r²SCAN for the defects, against the other code's G0W0 band edges run on Be2B2O5 (P21) finished: p-type doping limit above G0W0's valence-band top = 2.80 eV, n-type doping limit below G0W0's conduction-band bottom = 5.66 eV
r²SCAN+rVV10 for the defects, against the other code's G0W0 band edges run on B1 magnesium sulfide finished: p-type doping limit above G0W0's valence-band top = 0.60 eV, n-type doping limit below G0W0's conduction-band bottom = 0.36 eV